## solid Ir(C15H27Si)(C6H10) (C15H27Si has SMILES Cc1c(C)c([Si](C)(C)C(C)(C)C)[c-](C)c1C, C6H10 has SMILES C=C(C)C(=C)C), molecular crystal, space group P-1, 2 formula units per primitive cell, hypothetical packing copied from the Rh analogue
PBE0-D4//rev-vdW-DF2 results
remark: the same calculation in rev-vdW-DF2 missed its lab check on differences between like compounds
energy of sublimation in the static-lattice approximation: 107.8 kJ/mol
ΔH_sub(298 K) estimated as ΔE_static − 2RT: 102.9 kJ/mol
D4 dispersion contribution to the static sublimation energy: 127.4 kJ/mol

## gas-phase reaction TiPh(NMe2)3 → Ti(NMe2)3 + Ph
a collision-limit estimate on ωB97M-V//PBE0-D3(BJ) results
remark: not checked against measurements; unsure, as CCSD(T) disagrees
maximum possible log10 k∞ at 200 °C, k∞ in s⁻¹: -15.0
maximum possible log10 k∞ at 300 °C, k∞ in s⁻¹: -9.0
maximum possible log10 k∞ at 400 °C, k∞ in s⁻¹: -4.8

## otherwise clean GaN(10-10) surface, reaction In(CH3)3(g) + NH2* → NH(In(CH3)2)* + CH4(g) (exchange with a surface group; the two bonds swap partners) at a surface Ga atom, neighbouring N capped by H, 1.32 nm² simulation cell
RPBE//r2SCAN+rVV10 results
remark: not checked against measurements; other bonds change too
reaction energy from separated reactants to separated products: -1.37 eV
reaction energy ΔE, separated reactants → adsorbed products (before desorption): -1.30 eV
product desorption energy: -0.08 eV

## one excess H2O in molecular or dissociated (2 OH) form in a-InGaZnO (In/Ga/Zn = 1/4/1), charge 0, as two hydroxyls, with O bonded to Ga at 2.01 Å, In at 2.11 Å, and O bonded to Ga at 1.93 Å, In at 2.33 Å
r2SCAN results
remark: a learned potential made the glass
ω_max of the defect (harmonic, host fixed): 3681 cm⁻¹
mean QTAIM charge of those O atoms: -1.29 e

## protolytic elimination of HCl from TiCl4 + N2H4 to form Ti(NH2NH)Cl3 in the gas phase
transition-state theory with Eckart tunneling on CCSD(T)//ωB97X-D3(BJ) results
remark: the same calculation in ωB97M-V missed its lab check on rates; its basis overbinds saddles with such heavy atoms, so the barrier is probably too low
log10 of the bimolecular rate constant in cm³/(molecule·s) at 100 °C (high-pressure limit): -16.4
log10 of the bimolecular rate constant in cm³/(molecule·s) at 200 °C (high-pressure limit): -16.0
log10 of the bimolecular rate constant in cm³/(molecule·s) at 300 °C (high-pressure limit): -15.6
log10 of the bimolecular rate constant in cm³/(molecule·s) at 400 °C (high-pressure limit): -15.4

## clean W(110), reaction SiH2(NEt2)2 → SiH(NEt2)2* + H* (SiH2(NEt2)2 = bis(diethylamino)silane) at a full inhibitor layer of aniline (bound by aniline → C6H6N* + ½ H2; 2.0 per nm²), less one molecule per cell,, 1.48 nm² of surface per supercell
r2SCAN+rVV10 results
reacting Si-H distance at the transition state: 2.18 Å
reacting Si-W distance at the transition state: 2.48 Å
reacting H-W distance at the transition state: 1.77 Å

## reactant complex of the gas-phase ligand exchange Ru(C2H5)Cp(CO)2 + AlI3 → RuCpI(CO)2 + Al(C2H5)I2, multiplicity: singlet
ωB97X-D3(BJ) results
Ru-C internuclear distance for the bond broken in going from reactants to products: 2.13 Å
Mayer bond order (MBO) of the Ru–C bond cleaved during the reaction: 0.92
Al-I internuclear distance for the bond broken in going from reactants to products: 2.47 Å
Mayer bond order (MBO) of the Al–I bond cleaved during the reaction: 1.15
Ru–I separation for the bond created by the reaction: 4.59 Å
Mayer bond order of the Ru–I bond formed in the reaction: 0.00

## gas-phase ion-pair dissociation e⁻ + MoSCl → MoS⁺ + Cl⁻ + e⁻
PBE0-D3(BJ)//ωB97X-D3(BJ) results
remark: not checked against measurements
0 K thermochemical threshold energy: 8.29 eV